Relaxed structures from a DFT study of S on O's site near the interface of amorphous HfO2 on monolayer MoS2

They can include metastable forms and reference structures, such as a clean host or a free molecule. Learned potentials proposed many of the starting structures, and made any amorphous part.

A periodic cell (H16Hf92Mo32O191S65, charge +2), relaxed in HSE06+D3(BJ):
396
Lattice="12.6898 10.9897 0 -12.6898 10.9897 0 0 0 19.6023" pbc="T T T"
S 7.564 6.869 1.531
S -9.864 9.637 1.546
S 9.159 9.647 1.544
S 7.56 12.373 1.543
S -1.935 17.845 1.525
S 1.235 17.852 1.541
S -0.339 20.626 1.519
S 1.23 1.386 1.567
S -3.513 4.127 1.573
S -0.348 4.134 1.583
S 2.802 4.125 1.591
S -5.119 6.883 1.555
S -1.93 6.871 1.59
S 1.225 6.879 1.589
S 4.37 6.883 1.575
S -6.708 9.636 1.585
S -3.528 9.639 1.592
S -0.362 9.628 1.65
S 2.796 9.629 1.583
S 5.961 9.636 1.572
S -8.302 12.374 1.568
S -5.117 12.368 1.567
S -1.928 12.361 1.627
S 1.21 12.359 1.613
S 4.371 12.366 1.575
S 10.757 12.388 1.581
S -6.716 15.112 1.554
S -3.51 15.098 1.572
S -0.349 15.09 1.581
S 2.796 15.095 1.591
S 5.974 15.112 1.555
S 4.383 17.875 1.572
Mo -1.927 19.691 3.042
Mo -0.351 0.453 3.094
Mo -1.936 3.223 3.122
Mo 1.226 3.205 3.128
Mo -6.707 5.961 3.086
Mo -3.541 5.961 3.1
Mo -0.351 5.957 3.129
Mo 2.813 5.956 3.122
Mo 5.983 5.963 3.079
Mo -8.296 8.713 3.102
Mo -5.132 8.704 3.1
Mo -1.946 8.697 3.131
Mo 1.232 8.697 3.137
Mo 4.393 8.71 3.111
Mo 7.563 8.702 3.065
Mo -9.882 11.456 3.106
Mo -6.714 11.462 3.108
Mo -3.547 11.459 3.132
Mo 2.804 11.453 3.136
Mo 5.978 11.46 3.098
Mo 9.148 11.464 3.085
Mo -8.291 14.2 3.107
Mo -5.123 14.209 3.091
Mo -1.939 14.21 3.139
Mo 1.224 14.193 3.148
Mo 4.399 14.198 3.109
Mo 7.569 14.203 3.082
Mo -0.352 16.947 3.083
Mo 2.812 16.945 3.099
Mo -3.536 16.953 3.071
Mo 1.235 19.691 3.064
Mo -0.358 11.443 3.17
S 1.214 1.356 4.641
S -3.547 4.131 4.639
S -5.131 6.875 4.628
S -1.967 6.857 4.648
S 4.417 6.874 4.637
S 7.572 6.884 4.606
S -9.889 9.613 4.629
S -6.714 9.624 4.648
S -3.555 9.599 4.628
S 5.999 9.621 4.633
S 9.165 9.593 4.563
S -8.297 12.37 4.647
S -5.144 12.39 4.649
S 7.563 12.377 4.627
S 10.731 12.357 4.632
S -6.701 15.133 4.625
S -3.548 15.144 4.638
S 5.994 15.123 4.623
S -1.953 17.875 4.59
S 1.233 17.871 4.619
S 4.403 17.865 4.628
S -0.348 20.58 4.585
S -0.353 4.134 4.661
S 2.829 4.122 4.658
S 1.243 6.862 4.671
S -0.351 9.588 4.671
S 2.823 9.614 4.666
S -1.974 12.374 4.684
S 1.225 12.36 4.683
S 4.408 12.372 4.653
S 2.834 15.127 4.658
S -0.356 15.151 4.658
H 9.031 10.148 6.64
H -3.651 10.117 6.732
H -1.407 7.443 6.924
H -1.371 18.451 6.881
H -3.676 3.419 7.112
H -3.681 14.356 7.13
O 11.918 10.691 7.249
O -10.164 13.024 7.204
O 2.491 13.047 7.215
O -0.614 2.59 7.305
O -0.548 7.534 7.347
O -0.804 10.694 7.294
O 9.173 10.803 7.329
O -0.525 18.532 7.331
O -3.531 10.778 7.42
O -0.647 13.573 7.36
H 6.293 16.432 7.41
O -5.957 6.297 7.537
Hf 10.74 12.203 7.511
H -6.356 16.384 7.473
O 1.618 4.772 7.591
O 6.763 6.257 7.581
O 3.661 6.615 7.644
Hf -1.983 12.202 7.596
O 1.593 15.769 7.6
O 3.638 17.619 7.631
O -8.363 9.809 7.833
O 4.309 9.826 7.796
O -7.325 14.862 7.838
O 5.331 14.895 7.784
O -10.769 9.799 7.95
O 1.905 9.801 7.942
O -3.728 13.781 7.908
O 8.953 13.837 7.892
O 5.18 12.107 8.226
Hf 1.062 2.858 8.285
Hf 3.619 4.724 8.272
O -1.67 5.03 8.318
Hf -9.569 11.519 8.313
Hf 3.095 11.528 8.295
O -7.478 12.066 8.28
Hf 1.037 13.863 8.319
Hf 3.595 15.732 8.261
O -1.669 16.019 8.308
O 7.577 9.014 8.438
Hf -0.032 9.306 8.378
Hf -0.019 20.302 8.376
Hf 0.117 5.835 8.523
O -5.096 8.966 8.537
Hf 0.109 16.84 8.532
Hf -9.439 8.243 8.606
Hf 3.26 8.246 8.583
Hf 6.595 13.605 8.625
Hf -6.077 13.556 8.681
Hf 5.993 10.253 8.791
Hf -6.69 10.196 8.867
O 1.302 7.531 9.024
O 1.292 18.528 9.042
Hf -5.478 7.023 9.246
Hf 7.232 7.106 9.234
O 7.51 11.689 9.22
O 1.065 1.129 9.271
O -5.159 11.636 9.332
O 1.061 12.127 9.291
O -3.568 6.439 9.44
O -1.957 8.835 9.432
Hf 9.124 10.078 9.365
O 10.472 11.72 9.415
O -3.577 17.415 9.426
O -1.969 19.845 9.385
O 5.317 8.097 9.527
Hf -3.559 10.049 9.463
O -2.225 11.719 9.51
O 7.494 15.403 9.547
O 2.981 3.198 9.571
Hf -3.062 4.409 9.569
O -7.377 8.08 9.553
O 2.962 14.217 9.573
O -5.131 15.279 9.597
Hf -3.032 15.408 9.581
O 0.567 4.253 9.825
O 0.548 15.262 9.86
O 3.732 5.515 10.167
O 3.722 16.539 10.159
O 0.45 9.731 10.336
O -9.516 11.188 10.325
O 3.178 11.19 10.304
O 0.447 20.715 10.337
O -0.448 6.542 10.441
O -0.475 17.552 10.428
O -1.567 3.184 10.534
O 5.973 13.544 10.497
O -6.697 13.495 10.565
O -1.582 14.174 10.614
O 3.08 8.294 10.699
O 5.807 10.587 10.727
O 3.065 19.303 10.724
O 8.464 8.549 10.81
O -6.897 10.545 10.798
Hf -2.45 7.335 10.937
O -4.192 8.535 10.917
Hf -2.45 18.354 10.908
O 6.514 6.189 11.027
O 8.565 13.649 11.013
O -6.198 6.218 11.08
Hf 0.917 7.967 11.116
Hf 4.65 6.981 11.224
Hf -11.518 11.522 11.157
Hf 1.192 11.523 11.169
O -4.127 13.575 11.177
Hf 0.889 18.952 11.151
Hf -8.064 7.002 11.258
O 8.891 10.938 11.281
Hf 10.315 12.563 11.297
Hf 3.009 3.96 11.443
O -2.39 5.327 11.356
O -3.75 10.897 11.412
Hf 7.118 12.06 11.388
Hf -2.366 12.552 11.401
Hf 2.972 14.995 11.43
O -2.403 16.345 11.353
Hf -0.45 4.65 11.549
Hf -5.565 12.008 11.467
Hf 6.865 15.154 11.53
Hf -5.796 15.125 11.558
Hf -0.468 15.68 11.601
Hf 4.083 10.202 11.817
Hf -8.652 10.21 11.863
O 1.527 16.411 11.943
O 1.544 5.347 11.952
O 1.797 2.306 12.079
O -1.005 8.273 12.124
O 1.781 13.314 12.076
O -1.024 19.269 12.111
O -0.635 0.784 12.186
O -0.612 11.724 12.27
O -7.751 15.185 12.297
O 4.907 15.199 12.279
O 5.286 8.595 12.406
O 2.116 10.237 12.434
O -7.515 8.594 12.5
O -10.614 10.272 12.481
Hf 8.297 9.313 12.717
Hf -4.345 9.286 12.834
O -4.475 4.698 13.031
O -3.323 7.379 13.022
O 1.567 7.864 12.962
O 4.581 11.628 13.007
O 6.884 13.427 13.025
O -3.376 18.399 12.951
O 1.567 18.896 13.001
O 3.827 6.524 13.083
O 7.157 10.884 13.145
O -8.108 11.627 13.06
O -5.812 13.392 13.137
O -4.445 15.635 13.054
O 3.782 17.487 13.097
O -5.53 10.841 13.224
O -0.396 3.585 13.33
O 9.814 12.69 13.284
O -2.84 12.606 13.433
O -0.371 14.603 13.37
O 9.986 9.845 13.504
O -0.45 17.178 13.602
O 2.832 4.002 13.681
O -0.445 6.156 13.651
O 2.788 15.025 13.673
O -2.71 9.749 13.8
Hf 1.876 6.066 13.933
Hf -1.457 7.912 14.026
Hf 1.827 17.09 13.951
Hf -1.606 18.97 14.032
Hf 1.338 2.602 14.105
Hf 11.199 11.367 14.115
Hf 1.325 13.612 14.098
O -6.634 5.947 14.18
O 6.087 5.934 14.168
Hf 5.119 7.742 14.246
Hf -1.423 11.296 14.19
Hf -7.682 7.711 14.321
O 7.247 8.318 14.321
Hf 1.724 9.449 14.308
Hf -4.145 13.99 14.317
Hf 8.538 14.011 14.257
Hf 4.692 4.463 14.419
Hf -4.612 6.286 14.38
O -5.507 8.291 14.365
Hf -6.758 11.927 14.445
Hf 5.937 11.921 14.404
Hf 4.655 15.467 14.388
Hf -4.582 17.27 14.36
Hf 1.636 20.463 14.364
O -0.319 9.573 14.526
O -0.41 20.596 14.542
O 1.751 11.573 14.598
O 3.703 9.152 14.713
O -10.996 11.557 14.657
O -9.079 9.173 14.835
Hf -1.115 4.724 15.034
O 4.817 13.523 15.101
Hf -1.068 15.863 15.102
O -2.66 17.196 15.095
O -2.621 6.256 15.186
O -7.868 13.511 15.163
O -0.237 1.822 15.325
O 0.936 4.612 15.265
O 1.482 7.54 15.287
O 0.973 15.591 15.32
O 1.435 18.557 15.344
O -2.486 3.286 15.4
O 3.498 5.818 15.44
O -0.221 12.718 15.355
O -2.439 14.311 15.431
O 3.508 16.885 15.434
O -4.815 4.571 15.52
O 7.538 12.821 15.542
O -4.831 15.511 15.537
O -6.887 10.404 15.748
O 5.817 10.391 15.689
O -5.086 12.742 15.669
O 10.225 11.565 15.8
O 9.859 8.766 15.879
O 2.242 2.629 16.087
O -2.177 11.373 16.062
O 2.291 13.626 16.104
O 5.386 7.882 16.236
O -7.421 7.864 16.329
O -0.688 17.667 16.284
O 7.916 6.943 16.432
O -3.484 8.958 16.393
O -4.885 6.948 16.535
O -0.846 7.393 16.509
Hf 7.225 8.93 16.52
O 1.876 9.721 16.475
Hf -5.659 8.998 16.567
O -11.045 9.712 16.62
Hf 1.498 11.744 16.641
O -7.372 15.522 16.618
O 5.294 15.499 16.592
Hf 4.083 9.547 16.741
Hf -11.429 11.753 16.693
Hf -8.808 9.538 16.857
Hf -1.494 13.265 16.938
Hf -1.468 2.16 17.012
O -0.863 4.268 17.04
Hf -2.75 7.203 17.093
Hf -8.509 13.475 17.097
Hf 4.312 13.543 17.082
O -0.84 15.204 17.126
Hf -2.504 18.15 17.081
Hf 1.214 4.049 17.236
Hf 1.116 7.818 17.196
O 8.133 10.591 17.197
O 3.473 11.578 17.212
Hf 0.833 18.769 17.195
Hf -5.507 5.076 17.335
O -9.376 11.55 17.28
Hf 1.223 14.998 17.273
Hf -5.469 16.133 17.332
Hf 3.867 5.949 17.419
Hf 10.277 10.244 17.353
O 12.088 11.182 17.402
Hf 3.787 17.008 17.429
Hf 7.763 12.586 17.519
O 3.237 7.919 17.678
Hf -2.786 10.421 17.671
Hf -5.083 12.67 17.672
O 1.669 5.966 17.785
O -4.792 10.568 17.815
O 1.606 16.938 17.777
O 3.047 18.923 17.768
O 0.399 13.145 17.853
O -1.074 19.494 17.89
O 0.481 2.321 17.957
O 3.224 4.027 18.029
O -6.998 12.665 18.024
O 5.835 12.695 17.959
O 3.227 15.035 18.027
O 5.801 9.316 18.108
O -2.962 12.477 18.148
O 7.913 14.475 18.122
O 8.969 8.536 18.226
O -7.096 9.36 18.167
O 9.78 12.33 18.17
O -3.489 16.68 18.194
O -3.595 5.797 18.316
O -4.956 14.521 18.266
O 5.706 6.223 18.465
S -0.065 10.647 18.461
O 5.632 17.086 18.5
O -2.272 8.595 18.6
O 0.223 9.026 18.574
H 6.017 10.037 18.704
H -6.847 10.116 18.705
H -3.143 15.971 18.739
H -3.215 5.081 18.832
H 5.825 7.119 18.802
H -1.304 8.589 18.826
H -6.896 6.861 19.058
H 8.801 8.415 19.162

A periodic cell (H16Hf92Mo32O191S65, charge +1, net moment 1 μB), relaxed in HSE06+D3(BJ):
396
Lattice="12.6898 10.9897 0 -12.6898 10.9897 0 0 0 19.6023" pbc="T T T"
S 7.529 6.658 1.542
S 7.526 12.152 1.55
S -6.755 14.893 1.548
S -1.973 17.643 1.534
S 1.199 17.641 1.546
S -0.381 20.405 1.538
S 1.192 1.159 1.564
S -3.559 3.919 1.568
S -0.389 3.915 1.564
S 2.764 3.899 1.574
S -5.164 6.648 1.593
S -1.989 6.668 1.579
S 1.182 6.665 1.569
S 4.333 6.662 1.57
S -9.9 9.409 1.56
S -6.741 9.393 1.601
S -3.581 9.411 1.631
S -0.41 9.389 1.616
S 2.763 9.406 1.576
S 5.93 9.4 1.578
S 9.115 9.418 1.581
S -8.336 12.141 1.569
S -5.158 12.147 1.574
S -1.981 12.135 1.61
S 1.177 12.134 1.585
S 4.341 12.143 1.57
S 10.714 12.161 1.581
S -3.554 14.891 1.562
S -0.387 14.883 1.561
S 2.763 14.88 1.581
S 5.935 14.899 1.558
S 4.348 17.649 1.583
Mo -1.975 3.01 3.106
Mo 1.186 2.987 3.112
Mo -3.576 5.741 3.114
Mo -0.396 5.744 3.105
Mo 2.769 5.735 3.102
Mo 5.944 5.739 3.077
Mo -8.334 8.486 3.119
Mo -5.175 8.474 3.139
Mo -1.983 8.479 3.138
Mo 1.188 8.481 3.123
Mo 4.352 8.486 3.112
Mo 7.52 8.479 3.092
Mo -9.92 11.233 3.11
Mo -6.751 11.234 3.115
Mo -3.588 11.244 3.142
Mo -0.395 11.219 3.139
Mo 2.766 11.23 3.123
Mo 5.939 11.234 3.1
Mo 9.109 11.247 3.1
Mo 12.301 11.228 3.1
Mo -8.33 13.978 3.099
Mo -5.162 13.991 3.088
Mo -1.976 13.996 3.114
Mo 1.185 13.971 3.123
Mo 4.358 13.975 3.106
Mo 7.529 13.984 3.084
Mo -3.572 16.737 3.074
Mo -0.39 16.731 3.079
Mo 2.77 16.723 3.101
Mo 5.94 16.722 3.109
Mo -1.965 19.474 3.069
Mo 1.195 19.474 3.08
S 1.179 1.149 4.642
S -3.579 3.907 4.636
S -0.39 3.927 4.636
S 2.786 3.908 4.64
S 1.197 6.645 4.65
S 4.369 6.643 4.627
S 7.531 6.651 4.614
S -9.928 9.394 4.641
S 5.948 9.399 4.645
S 9.124 9.381 4.596
S 4.362 12.147 4.647
S -8.336 12.152 4.646
S 7.519 12.16 4.631
S 10.7 12.161 4.629
S -6.742 14.908 4.62
S -3.579 14.921 4.627
S -0.392 14.928 4.635
S 2.784 14.898 4.647
S 5.95 14.887 4.632
S -1.986 17.647 4.603
S 1.19 17.647 4.625
S 4.355 17.635 4.642
S -0.384 20.375 4.604
S -5.166 6.638 4.655
S -1.99 6.638 4.652
S -6.759 9.404 4.671
S -3.585 9.386 4.654
S -0.384 9.386 4.662
S 2.777 9.394 4.659
S 1.183 12.141 4.662
S -5.184 12.177 4.652
S -1.993 12.17 4.662
H 9.04 10.145 6.652
H -3.657 10.157 6.701
H -1.418 18.453 6.93
H -1.409 7.506 6.955
H -3.685 3.412 7.065
H -3.675 14.411 7.149
O 11.945 10.711 7.223
O 2.475 13.048 7.206
O -10.161 13.053 7.16
O -0.59 2.602 7.295
O -0.532 7.585 7.34
O -0.755 10.724 7.3
O 9.194 10.814 7.324
O -0.547 18.541 7.324
O -3.508 10.827 7.374
O -0.631 13.614 7.354
H 6.275 16.481 7.441
Hf 10.764 12.214 7.495
H -6.34 16.451 7.486
O 1.647 4.812 7.551
O 6.753 6.336 7.601
O -6.004 6.361 7.559
O 3.682 6.694 7.606
Hf -1.948 12.223 7.569
O 1.609 15.793 7.599
O 3.643 17.662 7.647
O -8.348 9.853 7.801
O 4.334 9.871 7.807
O -7.305 14.932 7.809
O 5.336 14.936 7.789
O -10.761 9.831 7.918
O -3.735 13.839 7.927
O 8.956 13.865 7.87
O 1.932 9.837 7.967
Hf 3.646 4.805 8.242
Hf 1.096 2.902 8.252
O -1.636 5.057 8.262
Hf -9.563 11.548 8.274
Hf 3.112 11.562 8.308
O -7.479 12.132 8.263
O 5.188 12.154 8.251
Hf 1.051 13.887 8.328
Hf 3.606 15.776 8.278
O -1.672 16.052 8.338
Hf -0.002 9.337 8.414
Hf -0.009 20.317 8.357
Hf 0.136 5.877 8.474
O -5.116 9.052 8.479
O 7.584 9.059 8.463
Hf 0.115 16.864 8.533
Hf -9.426 8.294 8.604
Hf 3.29 8.289 8.607
Hf 6.606 13.652 8.642
Hf -6.069 13.623 8.678
Hf 6.007 10.302 8.822
Hf -6.698 10.273 8.863
O 1.34 7.546 9.006
O 1.295 18.568 9.015
Hf -5.481 7.122 9.239
O 7.532 11.738 9.223
O 1.13 1.185 9.252
O -3.57 6.489 9.35
Hf 7.231 7.153 9.267
O -5.157 11.71 9.296
O 1.059 12.153 9.312
O -1.966 8.91 9.394
Hf -3.573 10.122 9.421
Hf 9.141 10.124 9.375
O 10.505 11.749 9.4
O -3.578 17.462 9.45
O -1.956 19.88 9.374
O 3.02 3.285 9.532
Hf -3.06 4.45 9.504
O -2.212 11.771 9.482
O 7.507 15.436 9.539
O -7.376 8.158 9.566
O 5.317 8.158 9.563
O 2.974 14.241 9.57
O -5.16 15.371 9.605
Hf -3.045 15.446 9.614
O 0.648 4.305 9.832
O 0.565 15.303 9.857
O 3.724 5.622 10.128
O 3.751 16.558 10.172
O -0.487 6.596 10.342
O -9.467 11.179 10.276
O 3.194 11.223 10.318
O 0.473 20.767 10.301
O -1.55 3.23 10.432
O 0.503 9.71 10.373
O -0.452 17.597 10.429
O 5.997 13.598 10.52
O -6.698 13.562 10.559
O -1.559 14.226 10.619
O 3.073 8.327 10.738
O 3.064 19.305 10.713
O -4.221 8.593 10.836
O 8.49 8.615 10.824
O -6.849 10.613 10.807
O 5.846 10.643 10.755
Hf -2.47 7.379 10.852
Hf -2.43 18.402 10.913
O 8.606 13.701 10.995
O -6.176 6.282 11.064
O 6.508 6.263 11.064
Hf 0.959 7.892 11.125
Hf -11.461 11.573 11.138
O -4.104 13.657 11.119
Hf 0.907 19.013 11.134
Hf 1.196 11.529 11.184
O -2.416 5.367 11.287
Hf -8.056 7.041 11.274
Hf 4.635 7.032 11.272
O 8.934 11.01 11.287
Hf 10.361 12.629 11.274
Hf 2.93 4.081 11.386
O -3.757 10.963 11.368
Hf 7.158 12.131 11.406
Hf -2.353 12.605 11.375
Hf 3.011 15.015 11.44
O -2.382 16.396 11.369
Hf -0.475 4.69 11.491
Hf -5.549 12.095 11.464
Hf 6.91 15.22 11.543
Hf -5.832 15.197 11.563
Hf -0.442 15.733 11.601
O 1.491 5.606 11.898
Hf -8.61 10.269 11.863
Hf 4.115 10.293 11.853
O 1.569 16.432 11.945
O 1.976 2.304 12.041
O -0.995 8.273 12.037
O -0.582 0.828 12.144
O 1.804 13.341 12.077
O -1.005 19.333 12.098
O 4.868 4.303 12.262
O -0.613 11.769 12.263
O 4.95 15.271 12.289
O 5.277 8.668 12.43
O -10.586 10.288 12.436
O -7.499 8.653 12.47
O 2.164 10.32 12.491
Hf 8.34 9.388 12.728
Hf -4.38 9.348 12.771
O -3.322 7.454 12.917
O -4.431 4.788 13.03
O 1.486 7.954 13.038
O 4.669 11.738 12.995
O 6.98 13.517 13.036
O -4.465 15.728 13.044
O -3.357 18.472 12.96
O 1.578 18.93 12.983
O -0.158 3.583 13.08
O 3.799 6.615 13.132
O -8.077 11.667 13.072
O -5.795 13.485 13.105
O 3.832 17.562 13.141
O -5.498 10.942 13.225
O 7.217 10.963 13.162
O 9.936 12.836 13.277
O -2.847 12.706 13.4
O -0.347 14.658 13.364
O 10.033 9.928 13.489
O 2.721 4.174 13.646
O -0.435 17.232 13.579
O -2.729 9.85 13.716
O 2.828 15.069 13.666
O -0.496 6.247 13.856
Hf -1.515 8.045 13.901
Hf 1.874 17.144 13.947
Hf 1.339 2.67 14.04
Hf 1.742 6.128 13.982
Hf -1.573 19.038 14.028
Hf 11.268 11.446 14.094
Hf 1.348 13.682 14.085
O -6.61 6.016 14.226
O 6.07 6.016 14.174
O -5.506 8.33 14.224
Hf -1.459 11.396 14.191
Hf -7.585 7.823 14.335
Hf 5.107 7.831 14.267
O 7.25 8.398 14.328
Hf 1.689 9.533 14.34
Hf -4.146 14.092 14.306
Hf 8.677 14.156 14.266
Hf 1.673 20.511 14.328
Hf 4.62 4.597 14.392
Hf -4.582 6.415 14.381
Hf 6.017 12.029 14.412
Hf 4.688 15.546 14.408
Hf -4.58 17.357 14.361
O -0.369 9.652 14.542
Hf -6.736 11.979 14.471
O -0.37 20.657 14.526
O -10.972 11.606 14.594
O 1.774 11.643 14.613
O 3.657 9.19 14.741
O -9.043 9.241 14.785
O -7.858 13.631 15.1
O 4.849 13.585 15.103
Hf -1.044 15.943 15.088
O -2.653 17.267 15.091
O -0.209 1.869 15.287
O -2.66 6.713 15.266
O -0.188 12.796 15.345
O 0.998 15.648 15.307
O 1.473 18.614 15.328
O -2.327 3.6 15.435
O 0.815 4.739 15.394
O 1.342 7.617 15.398
O -2.419 14.406 15.411
O -4.726 4.669 15.516
O 3.412 5.909 15.463
O 7.627 12.949 15.524
O -4.813 15.61 15.544
O 3.499 16.898 15.469
Hf -1.174 5.264 15.621
O 5.803 10.45 15.639
O 10.232 11.69 15.745
O -5.089 12.861 15.659
O 9.928 8.841 15.836
O -6.87 10.483 15.782
O 2.257 2.745 16.036
O -2.187 11.542 16.044
O 2.326 13.686 16.098
O -0.667 17.747 16.247
O 5.351 7.949 16.277
O -4.922 7.026 16.429
O 7.919 7.056 16.43
O -7.428 7.968 16.382
O -3.572 9.201 16.357
Hf 7.197 9.028 16.517
O 1.885 9.814 16.491
O 5.303 4.662 16.582
O -11.021 9.779 16.587
Hf -11.393 11.818 16.626
Hf 1.501 11.836 16.629
O 5.333 15.548 16.585
Hf -5.667 9.059 16.844
Hf -8.817 9.632 16.823
Hf 4.058 9.636 16.752
Hf -1.473 13.368 16.931
Hf -1.394 2.243 16.991
O -0.882 7.029 16.951
Hf -8.5 13.581 17.037
O 8.15 10.676 17.126
Hf 4.348 13.612 17.079
O -0.797 15.288 17.125
Hf -2.477 18.237 17.066
O -9.361 11.657 17.206
O 3.465 11.657 17.234
Hf 0.863 18.837 17.177
Hf 1.269 4.097 17.298
Hf -5.472 5.169 17.312
Hf -2.92 7.496 17.327
Hf 1.045 7.904 17.266
Hf 10.302 10.333 17.28
O 12.108 11.236 17.34
Hf 1.261 15.065 17.263
Hf -5.487 16.254 17.323
O -0.816 4.265 17.374
Hf 3.845 6.071 17.422
Hf 3.813 17.093 17.441
Hf 7.808 12.68 17.494
O 3.178 8.042 17.73
Hf -2.847 10.575 17.661
Hf -5.086 12.831 17.665
O 1.706 6.059 17.828
O 0.438 13.176 17.846
O 1.617 17 17.776
O 3.041 18.993 17.76
O 0.581 2.309 17.937
O -4.831 10.798 17.913
O 5.863 12.691 17.908
O -1.041 19.556 17.876
O 3.259 4.109 18.034
O -7.007 12.784 18.003
O 3.258 15.103 18.031
O -3.486 5.719 18.145
O 5.783 9.501 18.095
O 9.821 12.423 18.126
O -2.943 12.663 18.145
O 7.851 14.54 18.149
O 9.009 8.651 18.192
O -7.273 9.688 18.238
S -0.203 10.073 18.195
O -3.477 16.769 18.168
O -5.008 14.673 18.316
O -7.025 6.159 18.496
O 5.695 6.313 18.479
O -4.824 8.132 18.535
H -3.017 4.99 18.552
O -2.234 8.913 18.608
H 5.981 10.319 18.561
H -7.085 10.58 18.555
H -3.146 16.047 18.704
H -6.724 6.96 18.939
H 5.824 7.174 18.887
H 8.891 8.605 19.144
H -4.688 8.68 19.312
